Sb4S2SeTe3 [Cm], sheet, 2 layers
functional: rVV10
cleavage energy: 0.5 J/m^2

MgTe2 [Pnnm], (010)-oriented surface, slab thickness = 17.6 Å
functional: PET-OMAD-S (machine-learned potential)
surface energy σ: 0.3 J/m^2

Ba2Lu2O5 [Ima2], neutral Ba vacancy defect (v_Ba), supercell of 36 atoms
functional: WC
remark: doubtful
cell spin magnetic moment: 0.330 μ_B
max. atomic spin moment ms: 0.091 μ_B

Hf2AgS4 [Fd-3m], Au at the Ag position (Au_Ag), 25% Au doping
functional: hybrid DFT (HSE06)
density of electronic states g(E) within roughly 0.4 eV on either side of the Fermi level: 0.327 states/eV per atom

BaYIn2 [P4/mmm], neutral Y-on-In antisite defect (Y_In), 32-site supercell, all Δμ = 0 relative to the elemental phases
functional: r²SCAN+SOC
remark: doubtful: it includes the strain energy of another functional's geometry
defect formation enthalpy ΔHf: 1.6 eV

Ca5Ga2Al [Fmmm], Zn at the Ga position (Zn_Ga), site fraction 1/8
functional: DFT (r2SCAN)
density of electronic states g(E) within roughly 0.4 eV on either side of the Fermi level: 0.755 states/eV per atom

beta-USi2 [P6/mmm]
functional: DFT-PBEsol
formation enthalpy: -0.3 eV per atom
observed: USi2 (phase not stated): formation enthalpy = -31.2 kcal/mol, or -0.451 eV/atom (298 K)

Mg3Zn4O7 [C2], neutral native O interstitial (O_i), 28-site supercell, all Δμ = 0 relative to the elemental phases
functional: DFT (r2SCAN)
defect formation enthalpy ΔHf: 1.6 eV

ordered Ba0.75Sr0.25 [Cmcm], neutral Sr vacancy defect (v_Sr), supercell of 32 atoms, under strontium-rich conditions
functional: DFT (r2SCAN)
defect formation enthalpy ΔHf: 1.1 eV

SrAu2AgAl2 [P-3m1], (11-20)-oriented surface, slab thickness = 8.8 Å
functional: DFT (r2SCAN)
mean nearest-neighbour distance: 2.707 Å
extent of the slab's atomic coordinates along the surface normal: 6.730 Å
minimum interatomic distance: 2.515 Å

CrSi2-type NbGe2
functional: PET-MAD-S 1.6 (machine-learned potential)
bulk elastic modulus: 138 GPa

Ti3AlC [Pm-3m], Ga substituting for Al, 1 in 8
functional: DFT (LDA)
remark: doubtful: it includes the strain energy of another functional's geometry
ΔE_sub: -0.2 eV

Ag2In3 [C2/m], (100)-oriented surface, slab thickness = 9.0 Å
functional: HISS
work function Φ: 4.3 eV

Na2MnBr2Cl2 [Pmm2]
functional: DFT-PBEsol
magnetic moment per atom: 0.7 μB per atom

Au3Al2 [Pnma], (100)-oriented surface, slab thickness = 17.9 Å
functional: DFT (LDA)
density of electronic states g(E) within roughly 0.2 eV on either side of the Fermi level: 0.325 states/eV per atom

FeNb2S6 [C2/m]
functional: DFT-PBEsol
density of electronic states g(E) within roughly 0.2 eV on either side of the Fermi level: 0.306 states/eV per atom
spin polarisation in the vicinity of the Fermi level: -49.60 %
max. atomic spin moment ms: 2.385 μ_B

TaPt5 [C2/m], (100)-oriented surface, slab thickness = 12.6 Å
functional: EAM (force field)
surface energy σ: 2.1 J/m^2

La2InGe2 [P4/mbm]
functional: DFT-PBEsol
unit cell dimension a: 7.593 Å
lattice parameter c: 4.400 Å
mass density: 7.042 g/cm3
mean nearest-neighbour distance: 2.853 Å
average distance between La and its 15 nearest neighbours: 3.519 Å

CdB2GeO6 [R-3], Be at the B position (Be_B), site fraction 1/8
functional: hybrid DFT (HSE06)
remark: doubtful: it includes the strain energy of another functional's geometry
ΔE_sub: 3.4 eV

Ba4PbAt4 [C2/m]
functional: PET-MAD-S 1.6 (machine-learned potential)
remark: without LO-TO splitting
top zone-centre optical mode: 97 cm⁻¹

rutile VO2 [P42/mnm], (100)-oriented surface, slab thickness = 6.8 Å
functional: DFT-PBEsol
density of electronic states g(E) within roughly 0.2 eV on either side of the Fermi level: 0.463 states/eV per atom
spin polarisation in the vicinity of the Fermi level: 70.61 %
max. atomic spin moment ms: 1.057 μ_B

Y3RuAl3Sn2 [P-62m], (10-10)-oriented surface, slab thickness = 12.4 Å
functional: r²SCAN+SOC
density of electronic states g(E) within roughly 0.2 eV on either side of the Fermi level: 0.424 states/eV per atom

1T-TaS2
functional: vdW-DF-cx
density of electronic states g(E) within roughly 0.2 eV on either side of the Fermi level: 0.536 states/eV per atom
mean Fermi speed: 5.019 10⁵ m/s

Au7AgIn2Sb2 [I4/mmm], P at the Sb position (P_Sb), site fraction 1/4
functional: DFT-PBEsol
unit cell dimension a: 3.936 Å
lattice parameter c: 32.95 Å
mean distance between the dopant and its 5 nearest neighbours: 2.729 Å
ΔV_atom/V_atom: -2.051 %